1. surface reaction CH₃CH₂I_ads → C₂H₅_ads + I_ads on Ir(111) with 4.8 × 10¹⁴ cm⁻² of preadsorbed I, simulation cell of 1.03 nm² in the surface plane: harmonic transition-state theory on r²SCAN+rVV10//rev-vdW-DF2 (remark: the same calculation in rev-vdW-DF2 missed its lab check on clean surfaces' barriers; any barrier to entering the layer is left out; further bonds break past the saddle) log10 of the reactive sticking coefficient at 300 °C, neglecting site blocking by the layer -0.2
2. the reaction CH3CH2OH* → CH2CH2OH* + H* on Ru(0001) precovered with 1.3 dmbd per nm², 1.59 nm² cell, dmbd: 2,3-dimethylbutadiene: harmonic transition-state theory on r²SCAN+rVV10//rev-vdW-DF2 (remark: the same calculation in rev-vdW-DF2 missed its lab check on clean surfaces' barriers; any barrier to entering the layer is left out) log10 of the reactive sticking coefficient at 300 °C, neglecting site blocking by the layer -1.5
3. elementary step CH₃CH₂OH* → CH₃CHOH* + H* on I-covered Mo(110) with 5.3 preadsorbed I atoms per nm², simulation cell of 1.12 nm² in the surface plane: harmonic transition-state theory on RPBE//rev-vdW-DF2 (remark: the barrier may be too high, as the path starts above the reactants' lowest state) log10 of the reactive sticking coefficient at 300 °C, neglecting site blocking by the layer -16.7
4. reaction RuCp2* → Ru(cyclo[CCHCHCHCH])(Cp)* + H* on Ru/Si-terminated CsCl-type RuSi(110): harmonic transition-state theory on r²SCAN+rVV10//rev-vdW-DF2 (remark: the same calculation in rev-vdW-DF2 missed its lab check on barriers; the barrier may be too low, as DFT didn't follow the whole path) log10 of the reactive sticking probability at 300 °C -0.5
5. the reaction Ru(acac)3* → Ru(CH3C(O)CC(CH3)O)(acac)2* + H* on Al-terminated RuAl(100) precovered with 11.2 H per nm², 1.61 nm² cell, acac: acetylacetonate: harmonic transition-state theory on r²SCAN+rVV10//rev-vdW-DF2 (remark: the same calculation in rev-vdW-DF2 missed its lab check on clean surfaces' barriers; the barrier may be far too high, as the path may not begin at the reactant's lowest pose; any barrier to entering the layer is left out; may be too fast, as any rise to the separated fragments isn't counted) log10 of the reactive sticking coefficient at 300 °C, neglecting site blocking by the layer 0.0
6. reaction SiH3N(CH3)2* → N(CH3)2* + SiH3* on Si-terminated CoSi2(111) precovered with 4.0 (Cp) per nm², simulation cell of 1.49 nm² in the surface plane: harmonic transition-state theory on RPBE//rev-vdW-DF2 (remark: the layer has a lower arrangement that the search missed; the barrier may be too high, as the path starts above the reactants' lowest state; the barrier may be too low, as DFT didn't follow the whole path; may be too fast, as any rise to the separated fragments isn't counted) log10 of the reactive sticking coefficient at 300 °C, neglecting site blocking by the layer -30.8
7. reaction Cu(Me-amd)* → Cu* + Me-amd* on Al-terminated θ-CuAl2(001) precovered with 15.7 Al per nm², 1.46 nm² cell, Me-amd: N,N'-dimethylacetamidinate: harmonic transition-state theory on r²SCAN+rVV10//rev-vdW-DF2 (remark: the same calculation in rev-vdW-DF2 missed its lab check on clean surfaces' barriers; may be too fast, as any rise to the separated fragments isn't counted) log10 of the reactive sticking probability at 300 °C 0.0
8. elementary step SiH₃N(CH₃)₂* → N(CH₃)₂* + SiH₃* over the Si termination of TaSi₂(101̄2) in the presence of preadsorbed chlorine (7.9 atoms/nm²), simulation cell of 1.53 nm² in the surface plane: harmonic transition-state theory on optB88-vdW//rev-vdW-DF2 (remark: the same calculation in rev-vdW-DF2 missed its lab check on clean surfaces' barriers; the layer has a lower arrangement that the search missed; the surface itself rearranges; the layer rearranges into a higher form than its reference, and a lower one may exist; may include a further rebuilding of the surface; any barrier to entering the layer is left out; may be too fast, as any rise to the separated fragments isn't counted) log10 of the reactive sticking coefficient at 300 °C, neglecting site blocking by the layer -7.1
9. reaction SiH3N(CH3)2* → N(CH3)2* + SiH3* on Si-terminated MnP-type RhSi(011) (axes b < a < c) precovered with 7.6 Cl per nm², simulation cell of 1.58 nm² in the surface plane: harmonic transition-state theory on rev-vdW-DF2 (remark: this method missed its lab check on clean surfaces' barriers; any barrier to entering the layer is left out; may be too fast, as any rise to the separated fragments isn't counted) log10 of the reactive sticking coefficient at 300 °C, neglecting site blocking by the layer -2.2
10. reaction SiH3Cl* → SiH2Cl* + H* on Si-terminated PtSi(011) (axes b < a < c) precovered with 3.8 CH3 per nm², simulation cell of 1.58 nm² in the surface plane: harmonic transition-state theory on RPBE//rev-vdW-DF2 (remark: any barrier to entering the layer is left out) log10 of the reactive sticking coefficient at 300 °C, neglecting site blocking by the layer -6.7
11. surface step Co(CO)₄(ads) → Co(CO)₃(ads) + CO(ads) on Al/Co-terminated CoAl(110) with a preadsorbed CH₃CH(CH₂)CH₃ coverage of 2.2 nm⁻², simulation cell of 0.91 nm² in the surface plane: harmonic transition-state theory on r²SCAN+rVV10//rev-vdW-DF2 (remark: the same calculation in rev-vdW-DF2 missed its lab check on clean surfaces' barriers; the slab's lower magnetic state isn't used; may be too fast, as any rise to the separated fragments isn't counted) log10 of the reactive sticking coefficient at 300 °C, neglecting site blocking by the layer 0.0
12. decomposition of SiH₄* to SiH₃* + H* over silicon-terminated NbSi₂(101̄2) with preadsorbed iodine (5.2 atoms/nm²), simulation cell of 1.53 nm² in the surface plane: harmonic transition-state theory on RPBE//rev-vdW-DF2 (remark: the surface itself rearranges; the layer rearranges into a higher form than its reference, and a lower one may exist) log10 of the reactive sticking coefficient at 300 °C, neglecting site blocking by the layer -7.6